* Ti substituting for Al at the Σ5 (210)[001] symmetric tilt grain boundary in RuAl with the CsCl structure, area per solute atom of 1.19 nm²: r²SCAN (remark: not checked against measurements) E<sub>seg</sub>,min (from a substitutional site in bulk RuAl, negative if bound) 0.00 eV